Compound; System; Method; Total spin population on the Mn atoms [electrons]; Total spin population on the N atoms [electrons]; Total spin population on the Si atoms [electrons]
beta-trisilicon tetranitride; manganese at the silicon position (Mn_Si), net charge +1, S = 1 spin state, roughly Cs-symmetric; r2SCAN on HSE06 geometries; 1.82; 0.11; 0.07